Computed values

compound	symmetry	method	bare plasma frequency ω_pl [eV]	Fermi velocity v_F (rms) [×10⁵ m/s]	ρ_0 × λ [×10⁻¹⁶ Ω m²]	lowest plasma frequency ω_p [eV]	maximum plasma frequency [eV]	ρ × λ (best axis) [×10⁻¹⁶ Ω m²]
Ca-Ag-Au compound Ca₆Ag₂Au	Immm	r2SCAN meta-GGA	2.58	3.06	24.6	2.55	2.60	24.4